{"compound": "4H-SiC(0001), with one OH on each top Si atom", "system": "band of the Si-O stretch of OH bonded to Si (mixed with the motion of the slab's own bonds; 2 modes per cell) at the reacting site before the step O-H* + SiMe3(NMe2) → O-SiMe3* + HNMe2, 1.0 nm² cell", "method": "PBEsol", "remark": "an idealized termination", "average interatomic distance in the bonds that stretch [Å]": 1.665}
{"compound": "Si-O bond breaking (Ga silicate cluster: Si(OH)3-OGa(OH)2(H2O), etchant: HF + H3O⁺, solvent: water)", "system": "extra explicit H2O: 3, etchant: 1 mol/L, preassociated, mechanism: associative, path: alternative to lowest found", "method": "PBE0-D3(BJ)/SMD//B3LYP-D4", "remark": "this method missed its lab check; the metal has fewer neighbors than in many solids, so may react far more easily than its film; the metal may hold too few waters; forms with a further bridge, which can be much lower, were left out", "largest free energy barrier at 25 °C measured from the reactants or any preceding minimum [kJ/mol]": 58.4}
{"compound": "reaction SiH2SiH2* → 2 SiH2* on Si/Ti-terminated C54-TiSi2(131) (axes a < b < c)", "method": "harmonic transition-state theory on RPBE//rev-vdW-DF2", "remark": "the saddle has no imaginary mode on a rigid slab; the barrier may be too low, as DFT didn't follow the whole path", "base-10 logarithm of the forward reaction rate constant in s⁻¹ at 200 °C": 10.0, "base-10 logarithm of the forward reaction rate constant in s⁻¹ at 300 °C": 10.5, "base-10 logarithm of the forward reaction rate constant in s⁻¹ at 400 °C": 10.8, "base-10 logarithm of the per-site reverse rate constant in s⁻¹ at 300 °C and unit coverages": 2.7}
{"compound": "β-Si3N4(0001) with 6.0 NH2 and 6.0 NH per nm², then modified (NH2 replaced by Cl: 0.7 per nm²)", "system": "recoil ejection of Cl from the surface, Cl coordinated to 1 Si of the surface, topmost atom 0.48 Å higher, Cl kicked straight out along the normal, lateral cell area 1.50 nm², 0 K", "method": "r2SCAN molecular dynamics", "remark": "not checked against measurements; the fragment may still share charge with the slab where its flight was stopped; from the kinematics of one elastic head-on hit from behind, so not a sputtering threshold", "kinematic minimum of the He ion energy for producing the threshold recoil [eV]": 17.2, "kinematic minimum of the Ne ion energy for producing the threshold recoil [eV]": 6.77, "kinematic minimum of the Ar ion energy for producing the threshold recoil [eV]": 6.28, "kinematic minimum of the Kr ion energy for producing the threshold recoil [eV]": 7.49, "kinematic minimum of the Xe ion energy for producing the threshold recoil [eV]": 9.34, "threshold incident electron energy Eth for knock-on ejection [keV]": 92.7}
{"compound": "C_S in free-standing monolayer penta-PdS2", "method": "r2SCAN+rVV10+SOC", "remark": "such values missed their lab check", "(0/1-) charge transition level above the VBM [eV]": 1.78, "(0/1-) charge transition level below the CBM [eV]": -0.36, "ε(0/-1) vs. vacuum [eV]": -3.97}
{"compound": "bare (111) face of Pt", "system": "one impact of a neutral 6.8 eV Xe atom, incident angle 30° (0° = normal), undeflected path 1.38 Å from one Pt and 1.12 Å from a second, both in the topmost layer, sample at 0 K, frame with the highest force on the projectile", "method": "r²SCAN", "remark": "not checked against measurements; one trajectory, not a mean", "E_pot relative to the resting slab plus the isolated projectile [eV]": 3.24}
{"compound": "the gas-phase dissociative electron attachment e⁻ + ScCl2(NHMe) → ScCl2⁻ + NHMe", "method": "ωB97M-V//ωB97X-D3(BJ)", "remark": "not checked against measurements", "thermodynamic energy threshold E_thr at 0 K [eV]": 2.47}
{"compound": "Y in place of Al in the a-Al2O3 stack between Mo(110) electrodes, with an added 6.2 O/nm²", "system": "2.4 Å from the outermost electrode plane at interface 1, site bonded to 5 O, 8.9×10¹³ cm⁻²", "method": "r²SCAN", "remark": "one site in one model; only its sign was checked against measurements", "change in electron barrier height, ΔΦB,n (positive = higher EWF) [eV]": 0.04}
{"compound": "wurtzite GaN", "space_group": "P63mc", "system": "interstitial Ni, net spin 1 μB at charge +1 and 0 μB at charge 0", "method": "DD-r2SCAN + one-dimensional multiphonon theory with HSE06 coupling", "remark": "from an extrapolated curve; other routes probably dominate; such values missed their lab check badly, and real capture can be far faster", "direct nonradiative multiphonon electron capture cross section at room temperature, initial charge state +1 [cm²]": 2.6e-15}
{"compound": "nickel monoaluminide", "space_group": "Pm-3m, No. 221", "system": "Cu_Al defect", "method": "r²SCAN", "remark": "not checked against measurements", "Cu impurity formation energy, referenced to bulk Cu and bulk Al [eV]": 1.22}
{"compound": "silicon (100) surface in the 2×1 reconstruction with one chlorine atom at each end of every dimer", "system": "etch step (*Si)2(*SiCl)Si• + COF2(g) → (*Si)2(*SiCl)SiF + COF(g) (the dangling bond taking F from COF2), in-plane cell area of 1.18 nm²", "method": "r2SCAN+rVV10", "remark": "its k-points omit Γ, so the gap may be too wide", "calculated electronic gap of the starting thin slab model, counting surface states [eV]": 1.12, "calculated electronic gap of the thin slab model at the TS geometry, counting surface states [eV]": 0.49}
{"compound": "bare Ru(0001)", "system": "surface Ru atom (bonded to 9 Ru, and to 2 C and Pt of the adsorbate; 0.2 Å above the adsorbate-free surface's top heavy atom) beside intact adsorbed Pt(MeCp)Me3, coverage 0.99 per nm²", "method": "r2SCAN ΔSCF on r2SCAN+rVV10 geometries", "remark": "its lab check passed, but had no case like this; partly dissociated, with a bond stretched by over 18%; at best metastable, as a reacted form is lower", "binding energy of the Ru 3d5/2 photoemission line (zero at the Fermi level, calibrated using one measured line) [eV]": 279.76, "binding energy offset of the ruthenium 3d5/2 photoemission peak from the substrate's own peak [eV]": -0.23, "Ru 3d5/2 core-level shift excluding final-state screening, relative to the same line of the substrate [eV]": -0.19, "core-hole screening contribution to the Ru 3d5/2 BE shift relative to the substrate signal [eV]": -0.04}
{"compound": "gaseous Ni(CO)3(NMe3)", "system": "name: tricarbonyl(trimethylamine)nickel", "method": "ωB97M-V//ωB97X-D3(BJ)", "cation relaxation energy (E_relaxed − E_neutral geometry) [eV]": -0.62}
{"compound": "P substituting for Al at the (211) twin boundary in θ-CuAl2", "system": "2.71 solute atoms per nm²", "method": "r2SCAN + Landauer transport", "remark": "this method missed its lab check on pure metals' clean boundaries; may include another fault beside the boundary; may not be converged", "added area-specific resistance vs. the undoped boundary [fΩ m²]": 0.25, "area-normalized resistance [fΩ m²]": 1.16, "average reflection probability R [%]": 52.5, "Landauer conductance per unit cross-sectional area [×10¹⁵ S/m²]": 0.4515}
{"compound": "the reaction ZnF* → Zn* + F* on Rh(111)", "method": "rev-vdW-DF2", "remark": "this method puts whole depositions too far uphill", "reaction energy E_rxn, non-interacting separate adsorbates [eV]": 0.58}
{"compound": "amorphous multicomponent oxide with In, Ga and Zn cations in a mole ratio of 1:3:2", "system": "O atom (bonded to 2 In, 1 Ga and 1 Zn; to 1 In, 1 Ga and 1 Zn without the defect; 3.44 Å from the defect) at interstitial H (charge -1; as a hydroxyl; nearest metals Ga at 2.4 Å, Zn at 2.5 Å, In at 3.1 Å, Ga at 3.4 Å and Zn at 3.7 Å)", "method": "r²SCAN", "remark": "such values missed their lab check; a learned potential made the glass; it may ionize in a larger cell; metals trap two of the electrons, and in HSE06 such forms are almost never as stable as charge +1", "¹⁷O quadrupole coupling constant (C_Q) [MHz]": -1.92, "EFG asymmetry parameter η": 0.61}
{"compound": "zincblende indium phosphide", "system": "Al_In defect, each chemical potential set to the energy per atom of the pure element", "method": "HSE06", "remark": "not checked against measurements", "formation energy with the Fermi level at midgap [eV]": -0.72, "favored charge state for the Fermi level at the gap center [e]": 0.00, "energy of formation for net charge 0 with the electron chemical potential at the VBM [eV]": -0.72}
{"compound": "aniline adsorbed on Mo(110), with half a layer of O in threefold hollows (2×1)", "system": "coverage 0.89 per nm², intact", "method": "r2SCAN+rVV10", "shortest adsorbate–surface N–Mo distance [Å]": 2.40, "largest change in C–N bond distance upon adsorption [Å]": 0.047, "largest change in N–H bond distance upon adsorption [Å]": 0.011}
{"compound": "SiO2 in a low-density amorphous state", "system": "one Xe atom, min.-energy site, 1 cell, d(center–nearest atom) = 3.75 Å in pristine glass, min. contact d(Xe···O) = 3.76 Å", "method": "r2SCAN on r2SCAN+rVV10 geometries", "remark": "not checked against measurements; the glass is a bond-switching model", "incorporation energy E_inc (free-gas reference, negative means bound) [eV]": -0.10}
{"compound": "gas-phase reaction Si(CH3)3(OCH3) + Si(NH2)4 → Si(CH3)3(NH2) + Si(NH2)3(OCH3)", "system": "second reactant: a molecular model of an amino group; surface modeled: silicon nitride", "method": "r2SCAN-D4//ωB97X-D3(BJ)", "remark": "not checked against measurements", "enthalpy of reaction at 298 K [kJ/mol]": 3.3}
{"compound": "isolated neutral Au–Pb atom pair", "system": "spin-polarized (unrestricted), lowest state found", "method": "scalar-relativistic r2SCAN", "2M_S at R = 1.6 Å": 1, "2M_S at R = 1.8 Å": 1, "2M_S at R = 2 Å": 1, "2M_S at R = 2.2 Å": 1, "2M_S at R = 2.4 Å": 1}
{"compound": "the first transition state in the aqueous cleavage of the Ge-O bond of Ge(OH)3-OSi(OH)3 (a cluster model of SiGe's oxide) by HF2⁻", "system": "3 further explicit waters, etchant at 1 mol/L, associative path; at this point: Ge-F forms", "method": "B3LYP-D4/C-PCM", "Ge-O bond distance (bond to the leaving group) [Å]": 1.761, "unsigned wavenumber of the imaginary mode [cm⁻¹]": 116, "Ge-F distance (forming bond) [Å]": 2.409, "∠(incoming group···central atom–leaving group) [°]": 84}
{"compound": "a-Al2O3 (7.2 OH/nm²)", "system": "Hf atom (in Cl3Hf; bonded to 3 Cl, and to 3 O of the surface) of the adsorbed product of the step O-H* + HfCl4 → O-HfCl3* + HCl, surface concentration Γ = 0.90 nm⁻²", "method": "r2SCAN+rVV10", "remark": "one small patch, and a learned potential made the glass; the surface is metastable, as it has a lower form; the product may have lower forms", "length of the shortest hafnium–chlorine bond [Å]": 2.36, "length of the longest hafnium–chlorine bond [Å]": 2.63, "smallest r(Hf–O) to a substrate atom [Å]": 2.03, "d_max(Hf–O) to the surface [Å]": 2.21, "vertical offset Δz from the highest non-H atom of the pre-adsorption surface [Å]": -0.1}
{"compound": "N on O's site in amorphous In-Ga oxide (In:Ga = 3:1)", "system": "at an O site originally bonded to In at 2.06 Å, In at 2.07 Å, In at 2.10 Å", "method": "HSE06", "remark": "a learned potential made the glass; not checked against measurements, and a related check on crystals missed; a single hole may be bound too weakly; one site in one model", "effective correlation energy U_eff [eV]": 0.69}